First-principles data

At the r2SCAN level, orthorhombic Hf0.5Zr0.5O2 (Pbcn, nonpolar) doped with 3.12 cation% Ta and 1.56 anion% N (zero stress, one Zr16Hf15TaO63N special quasirandom structure (SQS)) (remark: not checked against measurements) shows a relative energy with respect to the ferroelectric Pca2_1 phase of 42.0 meV per formula unit.
At the PBEsol level, Lu,Nb co-doped antipolar orthorhombic Pbca Hf0.5Zr0.5O2 with 12.5% Lu and 12.5% Nb on the cation sites (zero stress, one Hf12Zr12Lu4Nb4O64 special quasirandom structure (SQS)) (remark: not checked against measurements) shows a relative energy with respect to the ferroelectric Pca2_1 phase of -12.6 meV per formula unit.
According to r2SCAN, antipolar orthorhombic Hf0.5Zr0.5O2 (Pbca) with 12.5% of the cations replaced by La and 6.25% of the anions by F (zero stress, one Hf14Zr14La4O60F4 special quasirandom structure (SQS)) (remark: not checked against measurements) has a relative energy with respect to the ferroelectric Pca2_1 phase of -1.3 meV per formula unit.
At the HSE06 on r²SCAN+rVV10 geometries level, tetragonal (P42/nmc) HfO2 with In on 6.25% of the cation sites and compensating vacancies on 1.56% of the O sites (stress-free, one quasi-random Hf30In2O63 cell) (remark: the same calculation in r2SCAN+rVV10 missed its lab check; the tetragonal cell is distorted, and is tetragonal only on average) shows a relative energy with respect to the ferroelectric Pca2_1 phase of 44.9 meV per formula unit.
At the r2SCAN level, tetragonal P42/nmc Hf0.5Zr0.5O2 with Sb substituting 6.25% of the cation sites and charge-compensating vacancies on 1.56% of the O sites (zero stress, one Hf15Zr15Sb2O63 special quasirandom structure (SQS)) (remark: the same calculation in r2SCAN+rVV10 missed its lab check; the tetragonal cell is distorted, and is tetragonal only on average) shows a relative energy with respect to the ferroelectric Pca2_1 phase of 19.7 meV per formula unit.
According to HSE06 on r²SCAN+rVV10 geometries, antipolar orthorhombic (Pbca) Hf0.5Zr0.5O2 with B on 6.25% of the cation sites and compensating vacancies on 1.56% of the O sites (stress-free, one quasi-random Hf15Zr15B2O63 cell) (remark: not checked against measurements) has a relative energy with respect to the ferroelectric Pca2_1 phase of -0.1 meV per formula unit.
According to PBEsol, antipolar orthorhombic (Pbca) ZrO2 with Si on 6.25% of the cation sites and uncompensated vacancies on 1.56% of the O sites (stress-free, one quasi-random Zr30Si2O63 cell) (remark: not checked against measurements) has a relative energy with respect to the ferroelectric Pca2_1 phase of 12.9 meV per formula unit.
According to PBEsol, t-phase (P42/nmc) HfO2 with Ce dopants on 12.5% of cation sites filling adjacent cation planes in turn, planes normal to c in the polar phase (Hf28Ce4O64 supercell, zero stress) (remark: the same calculation in r2SCAN+rVV10 missed its lab check; the tetragonal cell is distorted, and is tetragonal only on average) has a relative energy with respect to the ferroelectric Pca2_1 phase of 30.6 meV per formula unit.
According to r2SCAN, Y,Ti-codoped t-HfO2 (P42/nmc) with 6.25% Y and 3.12% Ti on the cation sublattice and 1.56% of O sites vacant for charge compensation (zero stress, one Hf29Y2TiO63 special quasirandom structure (SQS)) (remark: the same calculation in r2SCAN+rVV10 missed its lab check) has a relative energy with respect to the ferroelectric Pca2_1 phase of 28.7 meV per formula unit.
At the r2SCAN level, P42/nmc tetragonal ZrO2 containing 3.12% scandium and 3.12% niobium on the metal sites (zero stress, one Zr30ScNbO64 special quasirandom structure (SQS)) (remark: the same calculation in r2SCAN+rVV10 missed its lab check) shows a relative energy with respect to the ferroelectric Pca2_1 phase of 28.6 meV per formula unit.
According to PBEsol, tetragonal (P42/nmc) Hf0.5Zr0.5O2 with Ba on 3.12% of the cation sites and compensating vacancies on 1.56% of the O sites (stress-free, one quasi-random Zr16Hf15BaO63 cell) (remark: the same calculation in r2SCAN+rVV10 missed its lab check; the tetragonal cell is distorted, and is tetragonal only on average) has a relative energy with respect to the ferroelectric Pca2_1 phase of 31.3 meV per formula unit.
At the HSE06 on r²SCAN+rVV10 geometries level, germanium-doped monoclinic Hf0.5Zr0.5O2, S.G. P21/c, 6.25% cation-site doping, 1.56% of O sites vacant and uncompensated (zero stress, one Hf15Zr15Ge2O63 special quasirandom structure (SQS)) (remark: not checked against measurements) shows a relative energy with respect to the ferroelectric Pca2_1 phase of -58.7 meV per formula unit.
At the r2SCAN level, non-polar orthorhombic (Pbcn) Hf0.5Zr0.5O2 with Nb on 6.25% of the cation sites and N on 3.12% of the anion sites (stress-free, one quasi-random Hf15Zr15Nb2O62N2 cell) (remark: not checked against measurements) shows a relative energy with respect to the ferroelectric Pca2_1 phase of 33.8 meV per formula unit.
According to LDA, tetragonal (P42/nmc) Hf0.5Zr0.5O2 with Lu on 18.8% of the cation sites and compensating vacancies on 4.69% of the O sites (stress-free, one quasi-random Hf13Zr13Lu6O61 cell) (remark: the same calculation in r2SCAN+rVV10 missed its lab check; the polar phase is strongly distorted; nearer to cubic than to tetragonal) has a relative energy with respect to the ferroelectric Pca2_1 phase of -60.8 meV per formula unit.
According to PBEsol, antipolar orthorhombic Pbca ZrO2 with a calcium cation fraction of 3.12% and a compensating oxygen-vacancy concentration of 1.56% of O sites (zero stress, one Zr31CaO63 special quasirandom structure (SQS)) (remark: not checked against measurements) has a relative energy with respect to the ferroelectric Pca2_1 phase of -9.4 meV per formula unit.
At the PBEsol level, tetragonal (P42/nmc) ZrO2 doped with 6.25 at.% Ge (cation basis) (zero stress, one Zr30Ge2O64 special quasirandom structure (SQS)) (remark: the same calculation in r2SCAN+rVV10 missed its lab check) shows a relative energy with respect to the ferroelectric Pca2_1 phase of -15.5 meV per formula unit.